Calculated properties

We ran DFT (LDA) on the NiFe(110) surface in P4/nmm, no. 129 (3.5-Å-thick slab) and found that its magnetic moment is 1.81 μB per atom. When ReW$_3$S$_6$Se$_2$ in P3m1, no. 156 is calculated with hybrid DFT (HSE06), the magnetic moment is 0.07 μB per atom. We ran DFT-PBE on the Co$_3$Pd(110) surface in Pmmm, no. 47 (6.2-Å-thick slab) and found that its magnetic moment is 1.44 μB per atom. When the MnNiSeTe(11-20) surface in P3m1, no. 156 (7.8-Å-thick slab) is calculated with DFT-PBE (remark: doubtful), the magnetic moment is 0.78 μB per atom. We ran DFT-PBE on the (11-20) surface of CoCu3Al2 in R-3m (5.8 Å film) and found that its magnetic moment is 0.18 μB per atom. We ran PBEsol+U on MgCoF$_4$ in Cmmm, no. 65 and found that its magnetic moment is 0.50 μB per atom. We ran PW91 on KCrS2 in R-3m and found that its magnetic moment is 0.75 μB per atom. When a two-dimensional (2D) nanosheet of brucite-type H$_2$FeO$_2$ (thickness 1 layer) is calculated with HSE03 (remark: doubtful), the magnetic moment is 0.80 μB per atom. When the hexagonal iron monogermanide(10-10) surface in P6/mmm, no. 191 (5.7-Å-thick slab) is calculated with DFT-PBE, the magnetic moment is 0.95 μB per atom. We ran AM05 on FeCo$_3$ in C2/c, no. 15 and found that its magnetic moment is 1.77 μB per atom. When La3VO6 in P-62m is calculated with LDA+U, the magnetic moment is 0.20 μB per atom. We ran DFT (r2SCAN) on ordered Hf$_{0.5}$Ti$_{0.5}$VO$_4$ in Pm, no. 6 and found that its magnetic moment is 0.17 μB per atom. When the BaCoNiAs$_2$(100) surface in I-4m2, no. 119 (6.1-Å-thick slab) is calculated with DFT-PBEsol, the magnetic moment is 0.00 μB per atom. We ran rev-vdW-DF2 on a two-dimensional (2D) nanosheet of CuCrTe$_2$ in P-4m2, no. 115 (2-layer slab) and found that its magnetic moment is 0.75 μB per atom. When the Li$_2$MnO$_2$(0001) surface in P-3m1, no. 164 (15.7-Å-thick slab) is calculated with PBEsol+U, the magnetic moment is 1.00 μB per atom. We ran DFT-PBE on H$_4$NiPdS$_2$O$_{10}$ in P-1, no. 2 and found that its magnetic moment is 0.11 μB per atom.